DFT results

tetragonal Hf3ZrO8 [No. 121], Bi at the Zr position, 1 in 5 | DFT (r2SCAN) | lattice constant a 5.084 Å | lattice constant c 10.47 Å | mean distance from the doped site to its 4 nearest neighbours 2.180 Å | change in volume per atom 1.169 %
cubic KSrRhH6 [No. 216] | hybrid DFT (HSE06) | formation energy -0.6 eV/atom
trigonal CsPdO6I(11-20) [No. 149], 7.7 Å film | DFT (PBEsol) | electron affinity 5.7 eV
tetragonal V4Fe5Al [No. 123] | MACE-MPA-0 (machine-learned potential) | volume 12 Å³/atom